Computed values

HSE06 gives AlAuNiZr (P-3m1) a calculated band gap of 0.00 eV.

r2SCAN-L gives CoInRhSc (F-43m) a calculated band gap of 0.00 eV.